Computed values

When the reaction CoCp2* → Co(Cp)* + (Cp)* on Co/Si-terminated CoSi(100) precovered with 10.2 H per nm² (periodic surface cell of 1.56 square nanometres) is calculated with rev-vdW-DF2 (remark: this method missed its lab check on clean surfaces' barriers; a lower path may have been missed; DFT didn't follow the whole path), the TS energy vs. gas-phase reactant is 0.22 eV.
We ran r2SCAN on a Ga atom (bonded to 4 O at 1.78 to 1.87 Å) in amorphous In-Ga-Zn oxide (In:Ga:Zn = 3:2:1) (defect-free, quenched sample 8) (remark: such values missed their lab check; a learned potential made the glass) and found that its nuclear quadrupole coupling constant C_Q of ⁷¹Ga is -15.2 MHz and its asymmetry parameter η of the electric field gradient tensor is 0.56.
We ran r2SCAN ΔSCF on r2SCAN+rVV10 geometries on a surface Ni atom (bonded to 4 Si, and to 2 C of the adsorbate; 0.3 Å above the adsorbate-free surface's top heavy atom) beside intact adsorbed pyrrole on clean (010) face of orthorhombic NiSi (Pnma, shortest axis b) (coverage 0.89 × 10¹⁴ cm⁻²) (remark: its lab check passed, but had no case like this; the thin slab distorts; the surface is metastable, as it has a lower form; its calibration, in a metal, may not carry over) and found that its Ni 2p3/2 binding energy (referenced to the Fermi level, calibrated to one measured line) is 853.25 eV.
When polar orthorhombic (Pca21) ZrO2 with N on 3.12% of the anion sites and compensating vacancies on 1.56% of the O sites (clamped to the polar phase's (111) plane at 0% biaxial strain, in its own lowest orientation, Zr32O61N2 cell) is calculated with HSE06 on r2SCAN+rVV10 geometries (remark: not checked against measurements), the calculated band gap Eg (counting any defect levels) is 4.6 eV.
We ran DD-r2SCAN + one-dimensional multiphonon theory with HSE06 coupling on the Pt(Ga) defect in zinc-blende GaP (net magnetization 2 μB (q = +1), 3 μB (q = 0)) (remark: the spin is unsure; from an extrapolated curve; such values missed their lab check badly, and real capture can be far faster) and found that its direct non-radiative multiphonon capture cross-section for holes at 300 K, defect initially in charge state 0 is 1.4e-15 cm².
When MoBr4* → MoBr3* + Br* on Cl-precovered, Si-terminated tetragonal MoSi2(112) (8.1 Cl/nm²) (periodic surface cell of 1.24 square nanometres) is calculated with RPBE//rev-vdW-DF2 (remark: the layer has a lower arrangement that the search missed; the saddle has no imaginary mode on a rigid slab; the surface itself rearranges; the layer rearranges into a higher form than its reference, and a lower one may exist; may include a further rebuilding of the surface; it binds differently on the clean surface), the change in apparent activation energy relative to the clean surface, both measured from the gas phase is 5.15 eV.
We ran PBEsol with spin–orbit coupling + Landauer transport on N at the Σ7 (321)[-111] symmetric tilt grain boundary in bcc W (interstitial, 2.66 solute atoms per nm²) (remark: the same calculation in r2SCAN missed its lab check on pure metals' clean boundaries; may not be converged) and found that its excess specific resistance relative to the clean boundary is 0.26 fΩ m², its area-specific resistance is 1.55 fΩ m², its mean electron reflectance is 54.5 % and its Landauer G/A is 0.3527 ×10¹⁵ S/m².
We ran r2SCAN+rVV10 on the band of the symmetric C-H stretch of CH3 bonded to Si (3 modes per cell) at the reacting site after the step SiMe3(NMe2) → SiMe3* + NMe2* on p(2×2) asymmetric-dimer phase of bare Ge(100) (slab model with a cell area of 1.3 nm²) (remark: the product may have lower forms) and found that its harmonic vibrational frequency of the band's lowest mode is 2989 cm^-1 and its ω_harm (highest mode of the band) is 3008 cm^-1.
When the dissociation of adsorbed SiCl4 into adsorbed SiCl3 and Cl on the F-covered, Si-terminated TaSi2(10-12) surface (15.7 F nm⁻²) (periodic surface cell of 1.53 square nanometres) is calculated with harmonic transition-state theory on RPBE//rev-vdW-DF2 (remark: the layer has a lower arrangement that the search missed; the barrier may be far too high, as the path may not begin at the reactant's lowest pose; the surface itself rearranges; counts from the reactant's rearranged layer; the top may be too high, as its layer is in a higher form than the reactant's; the search may have missed a lower arrangement of the layer; may include a further rebuilding of the surface; may be too fast, as any rise to the separated fragments isn't counted), the base-10 logarithm of the reaction probability per incident gas molecule at 300 °C, if not blocked by the layer is -32.2.
We ran r2SCAN on V(O)-mediated F(O) diffusion in cubic Sc2O3 in Ia-3, No. 206 (path: the lowest for long-range travel, charge +1) (remark: a rival form or path lies close; not checked against measurements) and found that its minimum eigenvalue of ΔPij = Pij(saddle) − ⟨Pij(ground state)⟩, averaged over orientations, P being the elastic dipole tensor (positive for expansion) is -2.4 eV, its middle principal value of the elastic dipole difference between the transition state and the orientational average of the ground state, positive for expansion is 1.9 eV and its maximum eigenvalue of the elastic dipole difference P_saddle − ⟨Pgs⟩, with ⟨ ⟩ the average over orientations (positive = expansive) is 8.3 eV.
We ran HISS on an interfacial Ge dangling bond (Si₂Ge back-bonds) at SiO2 on unstrained Si0.5Ge0.5(001) (0.5 Å into the Si0.5Ge0.5 from interface 2, total charge 0, reaction: Ge-H + H2O → Ge-OH + H2) (remark: one path at one site in one model; the products have a lower arrangement; not checked against measurements) and found that its energy of the final configuration relative to an isolated uncharged passivated centre and one H2O molecule in vacuum is 1.07 eV.
We ran r2SCAN on tetragonal TiO2 in I41/amd, No. 141 (anatase, [100] tension, other stress components zero) and found that its ε_trans along [010] at ε_axial = +1% is -0.2 % and its ε_trans along [010] at ε_axial = +2.5% is -0.5 %.
When the band of the O-H stretch of hydrogen-bonded OH bonded to Si (the lower in wavenumber of 2 such; one mode per cell) at the reacting site before the step In-O-H* + HfCl4 → In-O-HfCl3* + HCl (earlier: InMe3 binds at O-H and loses Me as CH4, then H2O replaces the grafted group's Me with OH, releasing CH4 (twice)) on low-cristobalite SiO2(101) (single-silanol coverage: 4.9 nm⁻²) (slab model with a cell area of 1.6 nm²) is calculated with r2SCAN+rVV10 (remark: such values missed their lab check in r2SCAN+rVV10; rough for a hydrogen-bonded group), the ν_anh (Morse estimate) is 3063 cm^-1.
We ran r2SCAN ΔSCF on HSE06 geometries on an O atom (bonded to 1 Si at 1.62 Å and 1 As at 1.90 Å with an angle of 119°; bonded to the added As; 0.8 Å into the amorphous Si3N4 from the interface) at a Si dangling bond (backed by two N and one O) with As in place of the Si (charge -2; at the interface) in a stack of SiO2 over Si3N4 (remark: atoms' shifts narrowly missed their lab check; one small model of the interface) and found that its O 1s binding energy shift with respect to the same atom without the defect is -2.62 eV.
We ran BEEF-vdW on rev-vdW-DF2 geometries on an ordered monolayer of the silanetriol C11H24O3Si (O-H* + R-Si(OH)3 → O-Si(OH)2R* + H2O, R = undec-10-enyl) on β-Si3N4(0001) (6.0 OH/nm², 6.0 NH/nm²) (remark: not checked against measurements; the silanes aren't cross-linked; the uncoated surface has a lower, rebuilt form; a small difference, which magnifies errors) and found that its reaction energy per additional molecule as coverage goes from 2.00 to 4.00 nm⁻² (negative if favourable) is -0.2 eV.
When one impact of a neutral 25 eV Ar atom on bare amorphous Al2O3 (polar angle 0°, aim offset 0.1 Å from the middle of the largest open gap between the top atoms, incoming line 0.60 Å from O (1.6 Å below top) and 1.78 Å from Al (1.7 Å below top), 0 K substrate, depths below the host's highest atom, negative above it) is calculated with r2SCAN molecular dynamics (remark: the total energy wasn't well conserved; one trajectory, not a mean; a learned potential made the glass), the E_kin,proj(t = 45.1 fs) is 2.73 eV, the E_kin,proj(t = 86.9 fs) is 0.56 eV, the E_kin,proj(t = 137.7 fs) is 2.06 eV, the E_kin,proj(t = 173.8 fs) is 2.91 eV, the E_kin,proj(t = 189.9 fs) is 3.09 eV and the E_kin,proj(t = 221.6 fs) is 3.10 eV.